Computed values

Hf2MnCdC [P4/mmm]; HSE; calculated band gap 0.00 eV
Na2LaBiSe4 [P2/m]; r²SCAN0; calculated band gap 3.03 eV
PbMgSe2 [Pmmn]; HSE; calculated band gap 1.55 eV
Mg4HgPbSe4Te2 [Cm], (010)-plane biaxial strain: +3%, cell clamped out of plane; DFT-LDA; calculated band gap 0.95 eV
Zn3S2Se [P63mc], pressure: 2 GPa; B3PW91; calculated band gap 3.27 eV
Pt10PbGe [Pmmm]; HSE; calculated band gap 0.00 eV
RuIr3O8 [Immm]; DFT-LDA; calculated band gap 0.00 eV
CsVCl3 [P63/mmc], +1% biaxial strain in the (0001) plane; r²SCAN (remark: doubtful: the run may have ended in a false, metastable or unconverged electronic or spin state); calculated band gap 0.00 eV
magnesium titanium trioxide [R-3c]; r²SCAN; calculated band gap 2.85 eV [expt.: MgTiO3 (geikielite, R-3): band gap = 3.7 eV]
Mg2BiSbO6 [R-3]; HSE; calculated band gap 4.05 eV
WMo3S6Se2 [Imm2], pressure: 2 GPa; r²SCAN+rVV10; calculated band gap 0.79 eV
Cd6S2SeTe3 [Cm], +2% biaxial strain in the (001) plane; MS2; calculated band gap 0.74 eV
Mg4SSe3 [Amm2], (001)-plane biaxial strain: +3.6%, cell clamped out of plane; HSE; calculated band gap 3.30 eV
Ti2Pd3NiGe3 [Amm2], +3% biaxial strain in the (001) plane, other dimensions held; optB88-vdW; calculated band gap 0.00 eV
In2AlAs2Sb [P-3m1], -1% isotropic strain within the (0001) plane; DFT-LDA; calculated band gap 0.00 eV
TaNbC2 [P-6m2], at 10 GPa; HSE; calculated band gap 0.00 eV
GeSc2Te4 [I-4], in the GeIn2Te4 lattice; TASK; calculated band gap 0.98 eV
NaLi2AgI4 [I-42m]; r²SCAN; calculated band gap 3.69 eV
AgCl4 [C2/m]; r²SCAN+D3(BJ); calculated band gap 0.00 eV
Hf2S3Se [Pm]; revPBE0; calculated band gap 2.25 eV
Ni6Pd2Sn3Sb [Pmm2], -0.5% uniaxial strain along [001]; r²SCAN+rVV10; calculated band gap 0.00 eV
Hf8Ir4As3P [Cm]; GGA-PBEsol; calculated band gap 0.00 eV
W2NbS4Te2 [P3m1]; HSE06+D3(BJ); calculated band gap 0.00 eV
Cs4Au2AsP [Amm2]; M06; calculated band gap 2.08 eV